HSE06 on r2SCAN geometries predicts that a Ga atom (bonded to 4 O; 3.91 Å from the defect) at an O vacancy holding two H (charge +2; as one H on metal and a hydroxyl; the missing O was bonded to 2 In and 1 Ga; nearest metals Ga at 1.9 Å, In at 2.0 Å, In at 2.3 Å, Ga at 3.3 Å and Zn at 3.6 Å) in amorphous InGaZnO4 (cooled at 3 K/ps) (remark: such values missed their lab check; a learned potential made the glass) has a ⁷¹Ga C_Q of -18.7 MHz.
optB88-vdW//rev-vdW-DF2 gives the reaction SiCl3I* → SiCl3* + I* on Si-terminated PtSi(011) (axes b < a < c) (remark: the same calculation in rev-vdW-DF2 missed its lab check) an activation barrier relative to the adsorbed reactant of 0.45 eV and a transition-state energy relative to the gas-phase reactant of -0.15 eV.